Relaxed structures from a DFT study of Na on Zn's site at the Te core of the 30° Shockley partial in ZnTe (F-43m)

They can include metastable forms and reference structures, such as a clean host or a free molecule. Learned potentials proposed many of the starting structures, and made any amorphous part.

The defect in the dipole's cell (NaTe288Zn287, charge +1), relaxed in r2SCAN:
576
Lattice="23.1802 -21.2111 1.0321 21.8721 21.2111 -1.1864 0 0 17.2967" pbc="T T T"
Te 11.881 10.131 -0.536
Zn 29.388 11.029 -0.545
Te 29.38 13.648 -0.516
Te 16.943 6.596 -0.369
Zn 26.934 7.51 -0.416
Te 19.41 10.127 -0.376
Te 26.904 10.141 -0.442
Zn 14.388 11.002 -0.437
Zn 21.905 11.009 -0.378
Te 14.408 13.67 -0.436
Te 21.899 13.657 -0.358
Zn 16.92 14.54 -0.366
Zn 24.393 14.541 -0.394
Zn 24.53 3.973 -0.259
Te 24.46 6.611 -0.347
Zn 19.437 7.475 -0.339
Te 24.398 17.184 -0.318
Zn 19.483 18.099 -0.274
Te 22.064 3.076 -0.23
Zn 14.786 0.389 -0.054
Zn 22.244 0.436 -0.071
Zn 29.673 0.503 -0.066
Te 27.244 -0.458 -0.049
Te 24.941 -3.983 0.122
Te 12.399 -0.602 0.065
Zn 27.432 -3.109 0.159
Te 30.057 -7.501 0.31
Te 32.577 -3.915 0.286
Zn 12.53 -3.173 0.307
Zn 32.561 -6.609 0.39
Zn 10.035 -6.814 0.51
Te 10.088 -4.214 0.568
Zn 35.114 -3.135 0.649
Te 40.148 -4.011 0.738
Zn 5.013 -3.134 0.807
Te 42.798 -0.453 0.884
Te 35.357 -0.446 0.933
Zn 40.342 0.461 0.943
Te 4.939 -0.482 1.039
Zn 2.539 0.496 1.065
Te 40.551 3.103 1.171
Zn 35.695 4.101 1.318
Zn 5.539 3.938 1.356
Te 35.683 6.71 1.382
Zn 33.167 0.734 1.538
Te 33.186 3.291 1.591
Zn 8.111 7.458 1.587
Zn 30.661 7.568 1.599
Te 30.658 10.182 1.602
Te 10.724 2.972 1.664
Te 13.163 6.575 1.706
Te 28.2 6.64 1.742
Te 15.648 10.123 1.735
Zn 25.649 11.017 1.729
Zn 28.128 14.525 1.664
Zn 13.223 3.908 1.781
Zn 28.235 4.012 1.823
Te 20.712 6.607 1.83
Zn 15.665 7.461 1.779
Zn 23.197 7.491 1.813
Te 23.161 10.133 1.781
Zn 18.151 11.001 1.782
Te 18.159 13.657 1.797
Te 25.637 13.653 1.751
Zn 20.66 14.542 1.811
Te 18.308 3.078 1.898
Te 25.792 3.081 1.912
Zn 20.788 3.962 1.916
Te 20.69 17.193 1.883
Zn 23.188 18.095 1.862
Te 16.08 -0.464 2.12
Te 23.511 -0.456 2.11
Te 30.971 -0.441 2.123
Zn 11.218 0.371 2.148
Zn 18.531 0.439 2.094
Zn 25.972 0.445 2.092
Te 26.147 -18.098 2.314
Zn 21.187 -17.203 2.311
Te 21.176 -3.976 2.266
Te 28.733 -3.974 2.348
Zn 16.2 -3.099 2.304
Zn 23.662 -3.102 2.266
Te 8.724 -0.707 2.31
Te 21.255 -14.56 2.387
Zn 23.765 -13.683 2.385
Te 23.78 -11.032 2.402
Zn 26.289 -10.17 2.441
Zn 18.788 -10.134 2.419
Te 18.753 -7.496 2.388
Te 26.273 -7.511 2.393
Zn 21.244 -6.62 2.357
Zn 31.238 -3.12 2.397
Te 28.767 -14.612 2.464
Zn 16.314 -13.64 2.462
Te 16.292 -11.013 2.488
Zn 13.776 -6.68 2.5
Zn 28.775 -6.642 2.452
Te 13.755 -4.057 2.451
Te 31.303 -11.077 2.559
Zn 11.299 -10.213 2.644
Zn 33.806 -10.189 2.64
Te 33.817 -7.507 2.576
Te 11.3 -7.603 2.661
Zn 8.78 -3.359 2.687
Zn 36.335 -6.667 2.752
Te 36.383 -3.993 2.815
Te 6.251 -4.056 2.923
Zn 38.916 -3.122 2.905
Te 39.08 -0.459 3.094
Zn 6.334 0.41 3.127
Zn 36.654 0.513 3.12
Zn 43.983 0.468 3.091
Te 1.366 -0.461 3.203
Zn 39.354 4.023 3.348
Te 6.833 3.008 3.508
Te 36.848 3.133 3.458
Zn 34.441 7.561 3.574
Te 31.934 6.727 3.747
Zn 9.426 3.824 3.784
Zn 31.892 4.126 3.775
Te 9.377 6.519 3.755
Zn 11.882 7.44 3.849
Te 11.879 10.12 3.786
Zn 29.394 11.052 3.776
Te 29.391 13.674 3.805
Zn 26.937 7.519 3.908
Te 19.415 10.133 3.948
Te 26.912 10.152 3.882
Zn 14.387 10.995 3.887
Zn 21.91 11.016 3.946
Te 14.405 13.663 3.888
Zn 24.404 14.554 3.925
Te 14.538 3.065 3.989
Te 29.497 3.12 3.992
Zn 17.028 3.951 4.042
Te 16.95 6.604 3.956
Te 24.464 6.617 3.977
Zn 19.445 7.482 3.985
Te 21.909 13.663 3.963
Zn 16.916 14.535 3.96
Te 24.429 17.195 3.992
Te 22.065 3.08 4.093
Zn 24.532 3.978 4.065
Zn 19.476 18.092 4.059
Zn 14.803 0.426 4.245
Te 19.788 -0.451 4.272
Te 27.246 -0.456 4.276
Zn 22.253 0.44 4.258
Zn 29.675 0.503 4.259
Te 24.941 -3.982 4.447
Zn 19.922 -3.093 4.425
Te 12.354 -0.493 4.367
Te 22.395 -18.103 4.471
Zn 24.92 -17.208 4.482
Te 22.504 -7.501 4.525
Zn 25.002 -6.635 4.541
Te 17.447 -3.983 4.475
Zn 27.432 -3.108 4.482
Te 17.524 -14.552 4.613
Te 24.997 -14.561 4.552
Zn 20.026 -13.667 4.558
Zn 27.525 -13.719 4.621
Te 27.544 -11.054 4.613
Te 20.028 -11.024 4.579
Zn 22.529 -10.149 4.561
Te 30.055 -7.504 4.633
Zn 17.505 -6.621 4.557
Te 32.576 -3.916 4.611
Zn 12.46 -3.133 4.562
Zn 15.049 -10.152 4.67
Zn 30.054 -10.18 4.702
Te 15.025 -7.525 4.661
Zn 32.559 -6.612 4.714
Te 12.556 -11.036 4.798
Zn 10.033 -6.72 4.813
Te 10.026 -4.109 4.836
Zn 35.114 -3.137 4.975
Te 40.142 -4.016 5.065
Zn 5.051 -3.106 5.119
Te 42.769 -0.46 5.243
Te 5.098 -0.466 5.276
Te 35.36 -0.447 5.262
Zn 2.668 0.461 5.332
Zn 40.321 0.462 5.285
Te 40.545 3.104 5.499
Zn 5.571 3.902 5.678
Zn 35.696 4.103 5.651
Te 35.685 6.711 5.723
Zn 33.17 0.734 5.866
Te 33.187 3.292 5.919
Zn 8.124 7.434 5.894
Zn 30.663 7.584 5.922
Te 30.66 10.201 5.924
Te 10.747 3.016 6.018
Te 13.175 6.595 6.035
Zn 28.14 14.567 5.985
Zn 13.24 3.932 6.124
Zn 28.237 4.02 6.147
Te 28.204 6.649 6.066
Zn 15.677 7.474 6.106
Zn 23.202 7.499 6.137
Te 15.656 10.133 6.059
Te 23.169 10.142 6.104
Zn 18.159 11.01 6.107
Zn 25.656 11.034 6.051
Te 18.169 13.665 6.12
Te 25.651 13.67 6.072
Zn 20.673 14.55 6.133
Te 8.664 -0.624 6.211
Te 18.316 3.084 6.229
Te 25.795 3.086 6.236
Zn 20.797 3.966 6.242
Te 20.718 6.612 6.155
Te 20.715 17.2 6.203
Zn 23.22 18.104 6.175
Te 16.052 -0.452 6.431
Te 23.519 -0.454 6.435
Te 30.973 -0.439 6.449
Zn 18.515 0.443 6.409
Zn 25.979 0.449 6.418
Zn 11.025 0.386 6.485
Te 26.176 -18.114 6.625
Zn 21.181 -17.201 6.642
Te 21.183 -3.977 6.598
Zn 16.173 -3.092 6.62
Zn 23.667 -3.1 6.594
Te 21.251 -14.558 6.715
Zn 23.759 -13.676 6.715
Te 23.778 -11.027 6.727
Zn 18.792 -10.136 6.749
Te 18.758 -7.498 6.721
Te 26.273 -7.508 6.715
Zn 21.249 -6.621 6.685
Te 13.704 -3.993 6.738
Te 28.733 -3.969 6.671
Zn 31.239 -3.118 6.72
Te 28.779 -14.634 6.776
Zn 16.317 -13.645 6.793
Te 16.298 -11.018 6.823
Zn 26.287 -10.167 6.762
Zn 13.754 -6.625 6.812
Zn 28.773 -6.636 6.772
Te 31.307 -11.093 6.872
Te 33.817 -7.509 6.898
Zn 11.291 -10.159 6.968
Zn 33.806 -10.192 6.961
Te 11.278 -7.54 6.977
Zn 8.755 -3.1 6.987
Zn 36.335 -6.668 7.076
Te 36.383 -3.994 7.14
Te 6.273 -4.02 7.244
Zn 38.918 -3.125 7.234
Te 39.079 -0.462 7.436
Zn 44.047 0.461 7.401
Te 1.445 -0.452 7.491
Zn 6.588 0.376 7.465
Zn 36.654 0.51 7.452
Zn 39.358 4.021 7.678
Te 6.857 3.026 7.846
Te 36.853 3.129 7.785
Zn 34.432 7.597 7.901
Zn 9.421 3.86 8.125
Zn 31.893 4.136 8.098
Te 9.385 6.552 8.08
Te 31.933 6.74 8.07
Te 11.886 10.136 8.109
Zn 29.395 11.073 8.098
Te 29.393 13.696 8.126
Zn 11.889 7.459 8.177
Zn 26.94 7.53 8.232
Te 26.916 10.163 8.205
Zn 14.394 11.007 8.212
Te 14.413 13.674 8.212
Zn 24.417 14.569 8.245
Te 14.545 3.08 8.322
Te 29.499 3.126 8.315
Te 16.958 6.613 8.282
Te 24.468 6.623 8.301
Zn 19.452 7.49 8.309
Te 19.423 10.141 8.272
Zn 21.918 11.026 8.269
Te 21.921 13.673 8.286
Zn 16.926 14.544 8.283
Te 24.451 17.211 8.315
Te 22.069 3.084 8.419
Zn 17.034 3.96 8.373
Zn 24.535 3.983 8.389
Zn 19.5 18.099 8.38
Te 12.317 -0.46 8.627
Te 27.248 -0.454 8.602
Te 19.787 -0.448 8.581
Zn 14.769 0.435 8.564
Zn 22.252 0.442 8.576
Zn 29.676 0.508 8.583
Zn 19.907 -3.091 8.744
Te 22.412 -18.105 8.787
Zn 24.938 -17.215 8.788
Te 17.428 -3.975 8.79
Te 24.945 -3.98 8.774
Zn 27.435 -3.106 8.809
Te 17.529 -14.555 8.942
Te 25.005 -14.565 8.868
Zn 20.03 -13.667 8.888
Zn 27.53 -13.717 8.924
Te 27.546 -11.051 8.927
Te 20.034 -11.025 8.907
Zn 22.533 -10.148 8.89
Te 22.509 -7.501 8.854
Te 30.055 -7.497 8.949
Zn 17.494 -6.613 8.878
Zn 25.006 -6.634 8.867
Te 32.576 -3.914 8.933
Zn 12.426 -3.093 8.886
Zn 30.053 -10.17 9.005
Zn 15.04 -10.132 8.987
Te 15.008 -7.504 8.967
Zn 32.561 -6.608 9.034
Te 12.539 -10.992 9.128
Zn 10.015 -6.628 9.132
Te 9.974 -4.015 9.137
Zn 35.113 -3.137 9.298
Te 40.161 -4.009 9.388
Zn 5.073 -3.072 9.432
Te 42.823 -0.455 9.564
Te 5.181 -0.433 9.579
Te 35.353 -0.447 9.587
Zn 2.738 0.459 9.633
Zn 40.363 0.459 9.609
Te 40.561 3.102 9.822
Zn 5.563 3.939 9.977
Zn 35.695 4.104 9.969
Te 35.687 6.713 10.033
Zn 33.165 0.738 10.19
Te 33.187 3.295 10.241
Zn 8.11 7.498 10.19
Zn 30.664 7.596 10.246
Te 30.658 10.216 10.247
Te 10.74 3.044 10.342
Zn 28.137 14.57 10.305
Te 13.179 6.61 10.36
Te 28.206 6.655 10.389
Zn 15.681 7.484 10.431
Te 15.662 10.143 10.383
Te 23.171 10.146 10.429
Zn 18.165 11.017 10.43
Zn 25.658 11.038 10.376
Te 18.178 13.672 10.444
Te 25.65 13.675 10.397
Zn 13.231 3.946 10.452
Zn 28.237 4.025 10.471
Te 20.721 6.616 10.48
Zn 23.204 7.503 10.462
Zn 20.682 14.558 10.455
Te 20.733 17.209 10.529
Zn 23.241 18.113 10.496
Te 18.318 3.088 10.557
Te 25.796 3.089 10.561
Zn 20.797 3.97 10.568
Te 16.068 -0.446 10.726
Zn 18.523 0.445 10.72
Zn 25.973 0.451 10.742
Te 8.701 -0.572 10.753
Te 23.512 -0.452 10.759
Te 30.971 -0.439 10.773
Zn 11.085 0.404 10.809
Te 26.184 -18.106 10.941
Te 21.176 -3.973 10.917
Zn 16.151 -3.084 10.94
Zn 23.662 -3.098 10.916
Zn 21.199 -17.207 10.962
Te 21.262 -14.563 11.039
Zn 23.772 -13.684 11.036
Te 18.755 -7.493 11.038
Te 26.277 -7.51 11.04
Zn 21.246 -6.617 11.007
Te 13.685 -3.998 11.043
Te 28.735 -3.973 10.997
Zn 31.24 -3.118 11.045
Te 28.778 -14.602 11.089
Zn 16.316 -13.637 11.113
Te 16.296 -11.009 11.137
Te 23.785 -11.033 11.052
Zn 26.294 -10.17 11.083
Zn 18.791 -10.131 11.07
Zn 13.742 -6.62 11.126
Zn 28.778 -6.642 11.098
Te 31.304 -11.047 11.185
Te 33.822 -7.495 11.221
Zn 33.812 -10.174 11.283
Zn 11.271 -10.092 11.299
Te 11.238 -7.46 11.32
Zn 36.341 -6.66 11.399
Zn 8.746 -3.066 11.351
Te 36.388 -3.988 11.462
Te 6.276 -4.017 11.564
Zn 38.924 -3.122 11.553
Te 39.084 -0.459 11.746
Zn 44.108 0.456 11.731
Te 1.527 -0.444 11.823
Zn 6.588 0.467 11.79
Zn 36.657 0.513 11.767
Zn 39.362 4.023 11.996
Te 36.855 3.132 12.103
Te 6.834 3.099 12.159
Zn 34.434 7.584 12.209
Zn 9.393 3.986 12.398
Zn 31.891 4.134 12.42
Te 9.368 6.645 12.371
Te 31.933 6.737 12.39
Te 11.89 10.155 12.433
Zn 29.401 11.077 12.424
Zn 11.894 7.48 12.498
Te 26.919 10.165 12.53
Zn 14.399 11.016 12.535
Te 14.415 13.681 12.535
Te 29.389 13.706 12.454
Te 14.54 3.081 12.643
Te 29.497 3.124 12.638
Te 16.958 6.618 12.607
Te 24.468 6.622 12.626
Zn 19.45 7.492 12.633
Zn 26.941 7.531 12.556
Te 19.422 10.143 12.596
Zn 21.917 11.027 12.593
Te 21.921 13.676 12.612
Zn 16.928 14.546 12.606
Zn 24.418 14.57 12.571
Te 24.455 17.217 12.649
Te 22.067 3.082 12.744
Zn 17.022 3.965 12.697
Zn 24.533 3.982 12.714
Zn 19.496 18.098 12.697
Te 12.404 -0.47 12.89
Te 27.245 -0.456 12.924
Te 19.772 -0.446 12.909
Zn 14.808 0.431 12.869
Zn 22.241 0.44 12.902
Zn 29.673 0.506 12.907
Te 22.426 -18.107 13.113
Zn 24.949 -17.22 13.108
Te 17.424 -3.973 13.103
Te 24.943 -3.982 13.095
Zn 19.902 -3.088 13.064
Zn 27.433 -3.108 13.132
Te 25.014 -14.569 13.196
Zn 20.033 -13.667 13.206
Zn 27.536 -13.71 13.248
Te 20.034 -11.024 13.227
Zn 22.534 -10.148 13.21
Te 22.507 -7.501 13.174
Zn 17.492 -6.61 13.196
Zn 25.006 -6.636 13.19
Zn 12.446 -3.054 13.198
Te 17.53 -14.552 13.26
Te 27.55 -11.046 13.256
Zn 30.059 -10.174 13.344
Zn 15.044 -10.131 13.306
Te 15.007 -7.503 13.278
Te 30.059 -7.498 13.28
Te 32.578 -3.913 13.258
Te 12.547 -11.007 13.417
Zn 32.563 -6.607 13.361
Zn 9.986 -6.537 13.507
Te 9.934 -3.886 13.573
Zn 35.116 -3.135 13.621
Te 40.159 -4.007 13.71
Zn 5.093 -3.111 13.757
Te 5.304 -0.456 13.945
Te 42.811 -0.455 13.859
Te 35.356 -0.445 13.905
Zn 40.353 0.463 13.918
Zn 2.812 0.452 13.995
Te 40.559 3.104 14.143
Zn 5.55 3.965 14.305
Zn 35.696 4.103 14.289
Te 35.685 6.712 14.35
Zn 33.166 0.736 14.51
Zn 8.126 7.468 14.546
Te 10.652 3.181 14.571
Te 33.187 3.293 14.562
Zn 30.662 7.581 14.568
Te 30.657 10.199 14.568
Zn 28.114 14.505 14.639
Zn 13.173 3.939 14.745
Te 13.176 6.612 14.68
Te 28.202 6.647 14.712
Te 15.659 10.143 14.708
Zn 25.646 11.013 14.7
Te 25.624 13.648 14.727
Zn 28.235 4.018 14.794
Te 20.712 6.607 14.804
Zn 15.674 7.485 14.754
Zn 23.196 7.491 14.785
Te 23.159 10.132 14.753
Zn 18.161 11.014 14.755
Te 18.171 13.669 14.769
Zn 20.674 14.554 14.779
Zn 23.217 18.11 14.823
Te 18.309 3.079 14.878
Te 25.794 3.084 14.884
Zn 20.788 3.962 14.892
Te 20.714 17.204 14.852
Te 16.047 -0.454 15.075
Te 23.51 -0.456 15.081
Te 30.971 -0.44 15.096
Na 10.692 0.308 15.081
Zn 18.505 0.436 15.058
Zn 25.971 0.446 15.065
Te 21.174 -3.974 15.237
Zn 23.66 -3.102 15.238
Te 26.189 -18.111 15.272
Zn 21.197 -17.206 15.281
Zn 21.244 -6.619 15.328
Te 28.734 -3.973 15.321
Zn 16.16 -3.091 15.259
Te 21.261 -14.561 15.36
Te 28.779 -14.589 15.426
Zn 23.77 -13.681 15.355
Zn 16.316 -13.639 15.433
Te 23.783 -11.031 15.374
Zn 26.293 -10.17 15.411
Zn 18.79 -10.132 15.391
Te 18.752 -7.494 15.358
Te 26.276 -7.51 15.365
Zn 13.757 -6.625 15.448
Zn 28.777 -6.641 15.424
Te 13.695 -4.001 15.363
Zn 31.24 -3.118 15.369
Te 31.308 -11.065 15.527
Te 16.295 -11.012 15.457
Te 33.821 -7.498 15.548
Zn 11.285 -10.158 15.59
Zn 33.811 -10.178 15.612
Te 11.273 -7.537 15.589
Zn 36.339 -6.662 15.724
Te 36.386 -3.989 15.786
Te 6.21 -4.082 15.923
Zn 8.697 -3.269 15.894
Zn 38.921 -3.122 15.875
Zn 44.058 0.461 16.027
Te 39.083 -0.458 16.062
Te 1.47 -0.444 16.116
Zn 36.656 0.513 16.089
Zn 6.23 0.451 16.272
Zn 39.359 4.024 16.318
Te 36.852 3.132 16.426
Te 6.78 3.055 16.49
Zn 34.436 7.573 16.532
Zn 9.384 3.882 16.715
Zn 31.891 4.128 16.744
Te 9.361 6.568 16.747
Te 31.932 6.73 16.714
Te 8.511 -0.731 16.769
Zn 11.878 7.45 16.82
Te 14.508 3.039 16.944
Te 29.496 3.121 16.962
Zn 16.994 3.938 17.011
Te 19.777 -0.451 17.236
Te 22.412 -18.106 17.437
Zn 24.935 -17.215 17.433
Te 17.429 -3.979 17.428
Zn 19.907 -3.093 17.389
Te 25.007 -14.566 17.517
Zn 20.029 -13.667 17.527
Te 20.03 -11.024 17.55
Zn 22.532 -10.149 17.534
Te 22.504 -7.501 17.497
Zn 17.496 -6.616 17.522
Zn 25.004 -6.637 17.514
Te 17.527 -14.552 17.583
Zn 27.53 -13.713 17.585
Te 27.547 -11.049 17.586
Zn 15.042 -10.141 17.628
Te 15.011 -7.512 17.604
Te 12.546 -11.021 17.74
Zn 30.057 -10.177 17.673
